Calculations on GeP2 (Pa-3) (at 4 GPa) with r2SCAN yield a unit-cell parameter a of 5.882 Å, a ρ of 4.391 g/cm³, a mean nearest-neighbor separation of 2.239 Å, a minimum distance from Ge to its nearest neighbors of 2.485 Å, a maximum distance from Ge to its first-shell neighbors of 2.485 Å and a ΔV/V_0 of -4.215 %.